Calculated properties

BaMn2TiSi2O10 (space group P21/m) by r2SCAN+U -> electron effective mass 4.60 m0
Nd(NO3)(SO4)·3H2O (space group P21/m) by r2SCAN+rVV10 -> electron effective mass 5.70 m0
Ca3MnBr8 (space group R-3m) by r2SCAN+U+rVV10 -> electron effective mass 0.76 m0
Rb2GdTbTe4 (space group P-3m1) by r2SCAN+rVV10 -> electron effective mass 0.59 m0
Li5AlS4 (space group P21/m) by r²SCAN -> electron effective mass 0.51 m0
MgAl2Se4 (space group I-42m) by r2SCAN+rVV10 -> electron effective mass 0.24 m0
CoBO3 (space group P-1) by r2SCAN+U -> electron effective mass 35.00 m0
CaSbO2I (space group Cmcm) by r²SCAN -> electron effective mass 0.78 m0
terbium sesquisulfide (Tb2S3) (space group Pnma) by r²SCAN -> electron effective mass 0.46 m0
SrYbSi4N7 (space group P63mc) by r²SCAN -> electron effective mass 9.30 m0
LiY2AgSe4 (space group P2/m) by r²SCAN -> electron effective mass 0.66 m0
beta-sodium titanium(III) diphosphate by r2SCAN+U -> electron effective mass 24.00 m0
Ca2FeTa2O8 (space group C2/c) by r2SCAN+U -> electron effective mass 4.30 m0
In2Sn2Se5 (space group C2/m) by r2SCAN+rVV10 -> electron effective mass 0.34 m0
Cu3(OH)2F4 (space group P21/c) by r²SCAN -> electron effective mass 13.00 m0
Ba3CaPb2O6 (space group P-3m1) by r²SCAN -> electron effective mass 0.60 m0